Calculated properties

Crystal, Case, Functional, Remark, Total energy with the impurity replacing Si in the interior of Si minus that with it at the main interface site [eV], "Substitutional dopant energy in the sixth silicon atomic layer from the interface, referenced to the primary interface site [eV]", Energy difference ΔE (substitutional site in the 3rd Si atomic plane minus main interfacial site) [eV], Energy at the substitutional site in the second Si atomic layer relative to the main interface site [eV], Relative energy when substituting for Si in the first Si atomic layer (main interface site = 0) [eV], Total energy with the impurity replacing Si in the first atomic layer of NiSi2 minus that with it at the main interface site [eV]
Sn_Si at the A-type NiSi2/Si(111) interface, areal density 1.95 × 10¹⁴ cm⁻², r²SCAN, an idealized interface; this method failed its lab check, 0.17, 0.17, 0.16, 0.15, 0.18, 0.00